First-principles data

formula, case, theory, remark, O K-edge NEXAFS onset shift referenced to the same atom without the defect [eV], O K-edge XAS spectral centroid relative to that of the same atom in the absence of the defect [eV]
amorphous InGaZnO4 cooled from the melt at 3 K/ps, "O atom (neighbours Ga at 1.82 Å (which has 4 O), Ga at 1.89 Å (4 O), In at 2.24 Å (6 O); 1.53 Å from the defect) at an O vacancy (charge +2; the missing O was bonded to 2 Ga and 1 Zn; nearest metals Ga at 1.9 Å, Ga at 2.0 Å, Zn at 2.7 Å, Zn at 2.8 Å and Zn at 3.2 Å)", LAK with a full core hole on r2SCAN geometries, such values missed their lab check; a learned potential made the glass, 1.13, 0.20